r2SCAN+rVV10 gives PdY6Te2 (P-62m, No. 189) a net magnetization of 0.1 μ_B/atom.